Simulation summary

Crystal	Space group	Functional	Field gradient Vzz (Ir) [×10²¹ V/m²]	Field gradient's asymmetry (Ir)
MgIr2B2	Fddd	DFT-r2SCAN	41.4	0.31